DFT results

Pb3S2Se(100) in Immm, 10.5 Å slab | PBEsol | surface energy: 0.54 J/m2
Ag2Ga2SSe3(100) in C2, 16.3 Å slab | HISS (remark: doubtful: it includes the strain energy of another functional's geometry) | surface energy: 0.66 J/m2
KGaSe2(001) in C2/c, 16.1 Å slab | r2SCAN+rVV10 | surface energy: 0.44 J/m2
CoPt2Cu2(11-20) in R3m, 4.0 Å slab | HSE06 (remark: doubtful: it includes the strain energy of another functional's geometry) | surface energy: 1.79 J/m2
Ca3LaGe2(110) in Pmc21, 8.5 Å slab | PET-MAD-S 1.6 (machine-learned potential) | surface energy: 0.98 J/m2
Mg5Rh6Te(010) in Cmmm, 19.7 Å slab | PET-OMat-S (machine-learned potential) | surface energy: 1.49 J/m2
W2Mo(001) in Cmcm, 8.9 Å slab | PET-OMat-S (machine-learned potential) | surface energy: 3.06 J/m2
Ti3AgTe6 in R-3, (11-20) surface, 13.1 Å film | HSE06 (remark: doubtful: it includes the strain energy of another functional's geometry) | surface energy: 0.32 J/m2